Calculated properties

Cd2InO6Sb (#146), Li_Cd (3-fold site), sublattice concentration 1/6; mBEEF (remark: doubtful: the moment doesn't fit the electron count, so bands are partly filled on this k-mesh); net spin moment of the cell 0.877 μB; largest spin moment on one atom 0.121 μB
Be2Y2SiO7 (P-421m), neutral Y interstitial, 48-atom cell; r2SCAN+D3(BJ); net spin moment of the cell 1 μB; largest spin moment on one atom 0.263 μB